First-principles data

In the lab, ScAlO3 (perovskite, Pnma) shows a density of 4.28 g/cm³. According to r²SCAN, ScAlO3 in R3c has a crystallographic density Dx of 4.08 g/cc, a decomposition energy (negative if stable) of 55 meV atom⁻¹ and an energy of cohesion of 6.76 eV/atom.

According to r²SCAN+rVV10, BeB₂N₂ in No. 166 has a crystallographic density Dx of 3.20 g/cc and an energy of cohesion of 5.89 eV/atom.

At the r²SCAN level, the (0001) surface of Ga2ZrSe2S2 in P3m1 shows an E_surf of 0.03 J m-2.

According to r²SCAN+U, PbMgV₂O₈ (lead magnesium vanadium oxide) in No. 12 has a formation enthalpy of -2.17 eV/atom.

At the r²SCAN level, Ti₄C₃Cl in No. 194 shows a formation enthalpy of -1.06 eV/atom.

According to r²SCAN, the (130) surface of BaCu₇HgIn₇O₁₆ in No. 12 has an E_surf of 0.72 J m-2.

According to r²SCAN, the (001) surface of Cs₃TiS₃ (cesium titanium sulfide) in No. 64 has an E_surf of 0.18 J m-2.

According to GGA-PBEsol, ordered TiGe₀.₅Si₁.₅ in No. 51 has a bulk modulus K of 136 GPa.